Relaxed structures from a DFT study of the reaction Ta-O-H* + SiH(NMe2)3 → Ta-O-SiH(NMe2)2* + HNMe2 (next cycle's ligand exchange; following O-H* + TaCl5 → O-TaCl4* + HCl and then O-TaCl4* + H2O → O-TaCl3(OH)* + HCl and then O-TaCl3(OH)* + H2O → O-TaCl2(OH)2* + HCl and then O-TaCl2(OH)2* + H2O → O-TaCl(OH)3* + HCl and then O-TaCl(OH)3* + H2O → O-Ta(OH)4* + HCl; the grafted Ta is bonded to one O and one OH of the surface) on α-cristobalite SiO2(101) with 4.9 single silanols per nm²

They can include metastable forms, forms that only their symmetry keeps from distorting, and reference structures, such as a clean host or a free molecule. Many lattices were held, and may come from another functional. Learned potentials proposed many of the starting structures, and made any amorphous part.

A slab (4 C, 31 H, 2 N, 68 O, 33 Si and 1 Ta atoms), relaxed in r2SCAN+rVV10 with the first 40 atoms held:
139
Lattice="12.8567 0 0 -2.0524 12.6918 0 0 0 30" pbc="T T F"
H 7.08 2.814 6
H 3.353 5.987 6
H -0.375 9.16 6
H 8.755 12.333 6
H 1.73 0.184 6.474
H 10.859 3.357 6.474
H 7.132 6.53 6.474
H 3.405 9.703 6.474
O 5.86 1.102 7.332
O 2.133 4.275 7.332
O 11.262 7.448 7.332
O 7.535 10.621 7.332
Si 6.589 2.542 7.355
Si 2.862 5.715 7.355
Si -0.866 8.888 7.355
Si 8.264 12.061 7.355
Si 2.254 0.295 7.843
O 9.267 0.518 7.774
Si 11.383 3.467 7.843
O 5.539 3.691 7.774
Si 7.656 6.64 7.843
O 1.812 6.864 7.774
Si 3.929 9.813 7.843
O 10.941 10.037 7.774
O 0 2.816 7.898
O 9.129 5.989 7.898
O 5.402 9.162 7.898
O 1.675 12.335 7.898
Si 5.232 0.017 8.345
O 2.383 1.84 8.29
Si 1.505 3.19 8.345
O 11.512 5.013 8.29
Si 10.634 6.363 8.345
O 7.785 8.186 8.29
Si 6.907 9.536 8.345
O 4.058 11.358 8.29
O 7.806 2.577 8.414
O 4.078 5.75 8.414
O 0.351 8.923 8.414
O 9.481 12.096 8.414
Si 9.107 1.72 8.854
O 10.408 2.677 8.864
Si 5.378 4.89 8.852
O 6.678 5.85 8.864
Si 1.652 8.063 8.851
O 2.953 9.021 8.866
Si 10.782 11.238 8.855
O -0.774 12.195 8.865
O 5.22 0.678 9.813
O 1.532 3.856 9.808
O 10.656 7.014 9.821
O 6.894 10.182 9.827
O 5.193 4.298 10.343
O 1.466 7.455 10.337
O 8.94 1.154 10.364
O 10.6 10.668 10.358
O 0.08 2.193 11.217
Si 0.851 3.619 11.244
O 9.152 5.393 11.23
Si 4.554 0.473 11.267
Si 9.97 6.791 11.257
O 5.437 8.574 11.305
Si 6.237 9.983 11.284
O 1.726 11.743 11.277
O 3.551 1.69 11.603
O -0.19 4.818 11.55
O 8.974 8.02 11.583
O 5.233 11.204 11.624
Si 9.419 1.407 11.893
Si 5.655 4.534 11.878
Si 1.922 7.696 11.872
Si 11.08 10.897 11.892
O 10.885 0.805 12.183
O 9.524 2.979 12.241
O 7.127 3.93 12.154
O 5.79 6.115 12.193
O 3.391 7.086 12.158
O 2.044 9.269 12.186
O -0.313 10.281 12.16
O -1.663 12.466 12.249
O 5.759 0.521 12.345
Si 12.445 1.168 12.38
O 2.001 3.674 12.374
Si 8.668 4.342 12.372
O 11.123 6.787 12.395
Si 4.936 7.467 12.38
O 7.421 10.01 12.385
Si 1.246 10.66 12.391
Si -0.407 5.916 12.724
Si 8.736 9.137 12.734
Si 5.016 12.366 12.729
Si 3.31 2.8 12.773
O 4.596 3.79 12.842
O 0.862 6.915 12.817
O 10.01 10.129 12.842
O 8.359 0.637 12.854
O -0.133 1.867 13.826
O 8.908 5.026 13.835
O 1.584 11.253 13.844
O 5.162 8.052 13.893
H 0.793 1.846 14.128
O -0.743 5.157 14.128
O 8.363 8.408 14.147
O 2.92 2.122 14.179
H -0.38 4.269 14.246
H 9.818 4.981 14.162
H 6.084 8.181 14.164
O 4.696 11.645 14.17
H 8.746 7.538 14.312
H -0.514 8.455 14.374
H 3.561 1.503 14.635
H 3.948 8.976 14.829
H 5.156 11.91 14.982
H 11.019 9.303 15.19
H 10.697 11.86 15.15
H 11.14 7.534 15.297
C -1.138 8.47 15.279
O 3.235 9.466 15.28
O 4.598 0.52 15.376
Ta 2.604 11.225 15.509
H -0.527 12.395 15.599
H 1.256 7.335 15.918
H 5.16 0.989 16.001
C -1.519 12.166 15.994
H 0.109 0.399 16.407
N -0.355 8.593 16.491
C 0.527 7.464 16.731
O 1.217 10.903 16.698
O 4.092 11.678 16.739
H -0.051 6.535 16.816
H 9.44 10.385 16.781
N -1.443 11.134 17.008
H 4.486 10.952 17.232
Si -0.122 10.093 17.257
C 10.12 10.775 17.555
H 1.081 7.608 17.662
H 9.638 11.646 18.018
H 10.229 10.003 18.322
H 0.144 9.819 18.685

A slab (4 C, 31 H, 2 N, 68 O, 33 Si and 1 Ta atoms), relaxed in r2SCAN+rVV10 with the first 40 atoms held:
139
Lattice="12.8567 0 0 -2.0524 12.6918 0 0 0 30" pbc="T T F"
H 7.08 2.814 6
H 3.353 5.987 6
H -0.375 9.16 6
H 8.755 12.333 6
H 1.73 0.184 6.474
H 10.859 3.357 6.474
H 7.132 6.53 6.474
H 3.405 9.703 6.474
O 5.86 1.102 7.332
O 2.133 4.275 7.332
O 11.262 7.448 7.332
O 7.535 10.621 7.332
Si 6.589 2.542 7.355
Si 2.862 5.715 7.355
Si -0.866 8.888 7.355
Si 8.264 12.061 7.355
Si 2.254 0.295 7.843
O 9.267 0.518 7.774
Si 11.383 3.467 7.843
O 5.539 3.691 7.774
Si 7.656 6.64 7.843
O 1.812 6.864 7.774
Si 3.929 9.813 7.843
O 10.941 10.037 7.774
O 0 2.816 7.898
O 9.129 5.989 7.898
O 5.402 9.162 7.898
O 1.675 12.335 7.898
Si 5.232 0.017 8.345
O 2.383 1.84 8.29
Si 1.505 3.19 8.345
O 11.512 5.013 8.29
Si 10.634 6.363 8.345
O 7.785 8.186 8.29
Si 6.907 9.536 8.345
O 4.058 11.358 8.29
O 7.806 2.577 8.414
O 4.078 5.75 8.414
O 0.351 8.923 8.414
O 9.481 12.096 8.414
Si 9.108 1.72 8.854
O 10.408 2.678 8.865
Si 5.378 4.89 8.852
O 6.678 5.85 8.864
Si 1.652 8.063 8.851
O 2.953 9.021 8.866
Si 10.783 11.238 8.855
O -0.774 12.195 8.865
O 5.222 0.68 9.813
O 1.531 3.856 9.809
O 10.653 7.014 9.821
O 6.894 10.183 9.826
O 5.195 4.299 10.345
O 1.467 7.455 10.337
O 8.942 1.149 10.361
O 10.602 10.667 10.357
O 0.076 2.198 11.222
Si 0.85 3.623 11.245
O 9.148 5.398 11.237
Si 4.554 0.476 11.266
Si 9.968 6.795 11.26
O 5.438 8.576 11.306
Si 6.237 9.985 11.283
O 1.724 11.747 11.274
O 3.552 1.694 11.603
O -0.187 4.825 11.552
O 8.975 8.027 11.586
O 5.232 11.205 11.624
Si 9.421 1.405 11.89
Si 5.657 4.536 11.88
Si 1.924 7.699 11.872
Si 11.082 10.898 11.89
O 10.886 0.803 12.185
O 9.526 2.978 12.229
O 7.127 3.93 12.158
O 5.791 6.117 12.194
O 3.391 7.088 12.161
O 2.048 9.273 12.181
O -0.311 10.281 12.16
O -1.659 12.468 12.245
O 5.759 0.523 12.344
Si 12.446 1.167 12.382
O 2 3.677 12.375
Si 8.669 4.339 12.374
O 11.121 6.791 12.397
Si 4.937 7.469 12.381
O 7.421 10.015 12.385
Si 1.247 10.662 12.387
Si -0.407 5.923 12.724
Si 8.737 9.145 12.735
Si 5.016 12.369 12.728
Si 3.31 2.804 12.773
O 4.596 3.794 12.844
O 0.862 6.925 12.82
O 10.013 10.134 12.844
O 8.36 0.639 12.853
O -0.13 1.856 13.833
O 8.914 5.008 13.842
O 1.584 11.254 13.841
O 5.164 8.053 13.894
H 0.798 1.839 14.129
O -0.741 5.167 14.13
O 2.918 2.125 14.178
H 9.828 4.969 14.161
H 6.087 8.178 14.165
O 8.361 8.424 14.151
O 4.697 11.649 14.171
H -0.362 4.287 14.259
H 8.777 7.576 14.345
H -0.548 8.465 14.399
H 3.561 1.506 14.633
H 3.951 8.981 14.828
H 5.159 11.916 14.98
H 10.647 11.799 15.195
H 11.142 7.521 15.343
C -1.152 8.466 15.318
H 10.991 9.289 15.25
O 3.239 9.47 15.281
O 4.602 0.523 15.366
Ta 2.605 11.228 15.505
H -0.562 12.342 15.57
H 1.283 7.376 15.893
H 5.166 0.989 15.993
C -1.541 12.129 16.006
H 0.104 0.377 16.402
N -0.343 8.594 16.513
C 0.568 7.481 16.721
O 1.219 10.905 16.694
O 4.083 11.683 16.744
H 0.01 6.54 16.809
H 9.449 10.359 16.929
N -1.433 11.134 17.054
H 4.456 10.954 17.249
Si -0.107 10.095 17.279
H 1.138 7.628 17.643
C 10.15 10.798 17.658
H 9.677 11.693 18.082
H 10.288 10.074 18.466
H 0.178 9.827 18.704

A slab (4 C, 31 H, 2 N, 68 O, 33 Si and 1 Ta atoms), relaxed in r2SCAN+rVV10 with the first 40 atoms held:
139
Lattice="12.8567 0 0 -2.0524 12.6918 0 0 0 30" pbc="T T F"
H 7.08 2.814 6
H 3.353 5.987 6
H -0.375 9.16 6
H 8.755 12.333 6
H 1.73 0.184 6.474
H 10.859 3.357 6.474
H 7.132 6.53 6.474
H 3.405 9.703 6.474
O 5.86 1.102 7.332
O 2.133 4.275 7.332
O 11.262 7.448 7.332
O 7.535 10.621 7.332
Si 6.589 2.542 7.355
Si 2.862 5.715 7.355
Si -0.866 8.888 7.355
Si 8.264 12.061 7.355
Si 2.254 0.295 7.843
O 9.267 0.518 7.774
Si 11.383 3.467 7.843
O 5.539 3.691 7.774
Si 7.656 6.64 7.843
O 1.812 6.864 7.774
Si 3.929 9.813 7.843
O 10.941 10.037 7.774
O 0 2.816 7.898
O 9.129 5.989 7.898
O 5.402 9.162 7.898
O 1.675 12.335 7.898
Si 5.232 0.017 8.345
O 2.383 1.84 8.29
Si 1.505 3.19 8.345
O 11.512 5.013 8.29
Si 10.634 6.363 8.345
O 7.785 8.186 8.29
Si 6.907 9.536 8.345
O 4.058 11.358 8.29
O 7.806 2.577 8.414
O 4.078 5.75 8.414
O 0.351 8.923 8.414
O 9.481 12.096 8.414
Si 9.107 1.721 8.853
O 10.408 2.677 8.865
Si 5.378 4.89 8.851
O 6.678 5.85 8.864
Si 1.651 8.062 8.853
O 2.953 9.021 8.866
Si 10.783 11.238 8.857
O -0.774 12.195 8.865
O 5.218 0.673 9.815
O 1.524 3.856 9.811
O 10.667 7.016 9.817
O 6.892 10.187 9.825
O 5.195 4.291 10.339
O 1.472 7.454 10.339
O 8.934 1.158 10.362
O 10.602 10.67 10.361
O 0.078 2.199 11.225
O 9.153 5.398 11.22
Si 9.968 6.798 11.246
Si 4.548 0.482 11.269
Si 0.849 3.627 11.252
O 5.418 8.589 11.295
Si 6.228 9.992 11.279
O 1.707 11.761 11.296
O 8.966 8.029 11.545
O 3.554 1.708 11.598
O -0.186 4.829 11.57
O 5.233 11.218 11.623
Si 9.415 1.415 11.89
Si 5.657 4.541 11.871
Si 1.919 7.709 11.877
Si 11.072 10.893 11.9
O 10.878 0.808 12.176
O 9.525 2.987 12.236
O 7.128 3.94 12.155
O 5.789 6.125 12.164
O 3.386 7.098 12.178
O 2.045 9.284 12.171
O -0.321 10.283 12.177
O 5.753 0.533 12.347
O -1.678 12.462 12.263
Si 12.436 1.169 12.382
O 2 3.678 12.383
Si 8.67 4.351 12.366
O 11.11 6.805 12.394
Si 4.937 7.474 12.371
O 7.413 10.009 12.382
Si 1.238 10.665 12.404
Si -0.415 5.941 12.73
Si 8.724 9.125 12.714
Si 5.012 12.38 12.728
Si 3.316 2.81 12.775
O 4.598 3.806 12.843
O 0.847 6.948 12.826
O 10.001 10.113 12.843
O 8.353 0.653 12.855
O -0.15 1.867 13.829
O 8.912 5.042 13.825
O 5.202 8.047 13.882
O 1.584 11.237 13.864
H 0.776 1.847 14.131
H 9.825 5.007 14.149
O -0.764 5.204 14.142
H 6.133 8.158 14.135
O 8.34 8.354 14.103
O 2.94 2.127 14.181
H 8.712 7.473 14.241
O 4.692 11.664 14.17
H -0.373 4.334 14.294
H 3.565 1.49 14.635
H -1.092 8.869 14.552
H 4.017 8.968 14.793
H 5.155 11.919 14.983
O 3.295 9.448 15.243
O 4.56 0.483 15.423
H 0.383 8.741 15.522
Ta 2.631 11.185 15.511
C -0.707 8.753 15.574
H 9.764 10.071 15.576
H -1.41 12.41 15.589
H -1.037 7.77 15.946
H 5.131 0.951 16.041
H 1.349 1.213 16.242
N -1.179 9.83 16.426
C 0.687 0.364 16.47
C 10.231 9.869 16.547
H 12.535 0.762 16.647
O 1.298 10.762 16.729
O 4.124 11.665 16.729
H 9.831 8.911 16.913
H 9.93 10.654 17.244
H 4.52 10.942 17.225
Si -0.195 10.769 17.447
N -0.886 12.31 17.617
H 1.987 1.256 18.68
C 1.288 0.418 18.818
H 0.046 10.277 18.824
H 0.315 0.841 19.106
H -0.403 12.498 19.647

A slab (4 C, 31 H, 2 N, 68 O, 33 Si and 1 Ta atoms), relaxed in r2SCAN+rVV10 with the first 40 atoms held:
139
Lattice="12.8567 0 0 -2.0524 12.6918 0 0 0 30" pbc="T T F"
H 7.08 2.814 6
H 3.353 5.987 6
H -0.375 9.16 6
H 8.755 12.333 6
H 1.73 0.184 6.474
H 10.859 3.357 6.474
H 7.132 6.53 6.474
H 3.405 9.703 6.474
O 5.86 1.102 7.332
O 2.133 4.275 7.332
O 11.262 7.448 7.332
O 7.535 10.621 7.332
Si 6.589 2.542 7.355
Si 2.862 5.715 7.355
Si -0.866 8.888 7.355
Si 8.264 12.061 7.355
Si 2.254 0.294 7.843
O 9.266 0.518 7.774
Si 11.383 3.467 7.843
O 5.539 3.691 7.774
Si 7.656 6.64 7.843
O 1.812 6.864 7.774
Si 3.929 9.813 7.843
O 10.942 10.037 7.774
O 0 2.816 7.898
O 9.129 5.989 7.898
O 5.402 9.162 7.898
O 1.675 12.335 7.898
Si 5.232 0.017 8.345
O 2.383 1.84 8.29
Si 1.505 3.19 8.345
O 11.512 5.013 8.29
Si 10.634 6.363 8.345
O 7.785 8.186 8.29
Si 6.907 9.536 8.345
O 4.058 11.358 8.29
O 7.806 2.577 8.414
O 4.078 5.75 8.414
O 0.351 8.923 8.414
O 9.48 12.096 8.414
Si 9.108 1.72 8.854
O 10.408 2.677 8.866
Si 5.378 4.891 8.853
O 6.678 5.851 8.865
Si 1.652 8.064 8.85
O 2.954 9.021 8.867
Si 10.782 11.239 8.856
O -0.773 12.195 8.866
O 5.217 0.671 9.817
O 1.536 3.858 9.808
O 10.654 7.014 9.821
O 6.899 10.183 9.826
O 5.197 4.3 10.346
O 1.464 7.459 10.336
O 8.938 1.149 10.361
O 10.601 10.675 10.363
O 0.085 2.185 11.206
Si 0.852 3.614 11.24
O 9.152 5.399 11.241
Si 4.558 0.471 11.274
Si 9.974 6.796 11.262
O 5.445 8.576 11.308
Si 6.242 9.986 11.284
O 1.735 11.739 11.303
O -0.197 4.806 11.547
O 3.554 1.687 11.61
O 8.983 8.029 11.59
O 5.236 11.206 11.62
Si 9.42 1.404 11.889
Si 5.659 4.536 11.881
Si 1.926 7.689 11.871
Si 11.082 10.9 11.897
O 3.398 7.082 12.148
O 10.887 0.802 12.175
O 9.527 2.977 12.228
O 7.128 3.929 12.161
O 5.796 6.116 12.199
O 2.04 9.258 12.205
O -0.313 10.28 12.164
O 5.768 0.529 12.346
O -1.66 12.467 12.264
Si 12.445 1.169 12.375
O 1.998 3.67 12.374
Si 8.671 4.338 12.376
O 11.132 6.791 12.394
Si 4.941 7.467 12.38
O 7.425 10.016 12.386
Si 1.245 10.651 12.41
Si -0.406 5.907 12.719
Si 8.739 9.145 12.74
Si 5.021 12.366 12.729
Si 3.311 2.802 12.774
O 4.596 3.794 12.843
O 0.875 6.892 12.812
O 8.365 0.637 12.856
O 10.015 10.134 12.852
O -0.141 1.883 13.816
O 8.916 5.003 13.845
O 5.154 8.051 13.895
O 1.571 11.231 13.872
H 0.782 1.855 14.125
O -0.746 5.153 14.125
O 2.922 2.129 14.184
H -0.385 4.264 14.242
H 9.833 4.97 14.159
H 6.075 8.186 14.169
O 8.36 8.42 14.152
O 4.699 11.637 14.164
H 8.775 7.572 14.347
H -0.208 8.312 14.464
H 3.56 1.503 14.634
H 3.938 8.967 14.845
H -1.508 9.376 15.026
H 5.134 11.916 14.985
H 11.212 7.615 15.234
C -0.949 8.468 15.259
O 3.235 9.46 15.308
O 4.594 0.513 15.381
H -1.818 12.427 15.415
Ta 2.604 11.22 15.527
H 5.178 0.987 15.983
H 1.208 7.146 16.242
H 9.564 10.547 16.2
H 1.733 0.062 16.308
C -1.351 12.414 16.411
N -0.328 8.571 16.564
O 4.118 11.691 16.723
O 1.248 10.912 16.755
H 0.16 0.447 17.035
H -0.271 6.51 16.989
C 0.401 7.378 16.952
N -1.406 11.088 16.989
C 10.096 10.602 17.162
H 4.521 10.967 17.212
Si -0.079 10.077 17.309
H 10.099 9.598 17.596
H 9.52 11.262 17.825
H 0.844 7.511 17.942
H 0.221 9.788 18.729

A slab (4 C, 31 H, 2 N, 68 O, 33 Si and 1 Ta atoms), relaxed in r2SCAN+rVV10 with the first 40 atoms held:
139
Lattice="12.8567 0 0 -2.0524 12.6918 0 0 0 30" pbc="T T F"
H 7.08 2.814 6
H 3.353 5.987 6
H -0.375 9.16 6
H 8.755 12.333 6
H 1.73 0.184 6.474
H 10.859 3.357 6.474
H 7.132 6.53 6.474
H 3.405 9.703 6.474
O 5.86 1.102 7.332
O 2.133 4.275 7.332
O 11.262 7.448 7.332
O 7.535 10.621 7.332
Si 6.589 2.542 7.355
Si 2.862 5.715 7.355
Si -0.866 8.888 7.355
Si 8.264 12.061 7.355
Si 2.254 0.294 7.843
O 9.266 0.518 7.774
Si 11.383 3.467 7.843
O 5.539 3.691 7.774
Si 7.656 6.64 7.843
O 1.812 6.864 7.774
Si 3.929 9.813 7.843
O 10.942 10.037 7.774
O 0 2.816 7.898
O 9.129 5.989 7.898
O 5.402 9.162 7.898
O 1.675 12.335 7.898
Si 5.232 0.017 8.345
O 2.383 1.84 8.29
Si 1.505 3.19 8.345
O 11.512 5.013 8.29
Si 10.634 6.363 8.345
O 7.785 8.186 8.29
Si 6.907 9.536 8.345
O 4.058 11.358 8.29
O 7.806 2.577 8.414
O 4.078 5.75 8.414
O 0.351 8.923 8.414
O 9.48 12.096 8.414
Si 9.108 1.72 8.855
O 10.408 2.678 8.866
Si 5.378 4.89 8.852
O 6.678 5.851 8.865
Si 1.652 8.062 8.852
O 2.953 9.021 8.867
Si 10.782 11.239 8.853
O -0.774 12.196 8.866
O 5.224 0.682 9.812
O 1.524 3.851 9.813
O 10.66 7.016 9.82
O 6.893 10.183 9.827
O 5.196 4.294 10.343
O 1.471 7.452 10.337
O 8.942 1.153 10.364
O 10.595 10.661 10.351
O 0.076 2.203 11.244
O 9.159 5.391 11.228
Si 4.553 0.482 11.264
Si 0.853 3.626 11.257
Si 9.969 6.794 11.254
O 5.43 8.579 11.303
Si 6.235 9.985 11.284
O 1.718 11.757 11.27
O 3.554 1.7 11.602
O -0.178 4.834 11.572
O 8.964 8.018 11.572
O 5.234 11.207 11.631
Si 9.423 1.406 11.893
Si 5.661 4.534 11.876
Si 1.926 7.708 11.872
Si 11.08 10.889 11.882
O -0.311 10.273 12.141
O 10.885 0.798 12.186
O 9.53 2.978 12.238
O 7.133 3.932 12.154
O 5.792 6.116 12.182
O 3.389 7.09 12.171
O 2.06 9.284 12.161
O -1.662 12.457 12.239
O 5.756 0.526 12.344
Si 12.446 1.157 12.392
O 2.007 3.68 12.384
Si 8.674 4.341 12.37
O 11.116 6.802 12.397
Si 4.938 7.467 12.377
O 7.418 10.005 12.388
Si 1.245 10.662 12.376
Si -0.406 5.945 12.73
Si 8.736 9.132 12.727
Si 5.015 12.374 12.73
Si 3.317 2.805 12.778
O 4.604 3.794 12.846
O 0.853 6.956 12.825
O 10.012 10.118 12.832
O 8.358 0.644 12.855
O 8.916 5.023 13.833
O 1.574 11.245 13.835
O -0.131 1.821 13.852
O 5.185 8.044 13.89
H 0.798 1.809 14.144
O -0.75 5.213 14.147
O 8.37 8.395 14.138
O 2.932 2.125 14.184
H 9.83 4.984 14.155
H 6.111 8.166 14.151
O 4.689 11.666 14.176
H -0.326 4.365 14.325
H 8.761 7.527 14.298
H 3.554 1.491 14.643
H -0.967 8.543 14.562
H 3.987 8.957 14.798
H 5.148 11.931 14.986
H -0.605 10.2 15.071
O 3.266 9.452 15.233
O 4.544 0.477 15.433
C -1.115 9.281 15.364
H 10.665 9.495 15.421
Ta 2.59 11.182 15.5
H 5.111 0.937 16.06
H 11.638 6.793 16.364
N -0.613 8.794 16.631
O 1.217 10.753 16.683
O 4.064 11.632 16.753
C 11.557 7.606 17.099
H 4.479 10.889 17.202
H 10.487 7.8 17.275
Si 0.541 9.553 17.615
H -0.866 7.254 18.039
H 1.651 8.677 18.056
H 10.829 10.489 18.172
N -0.16 10.143 19.05
C -1.466 10.772 19.066
H -1.399 11.869 19.097
H 10.818 10.448 19.946
H 1.603 9.931 20.162
C 0.642 10.45 20.217
H 0.843 11.528 20.31
H 0.133 10.124 21.133
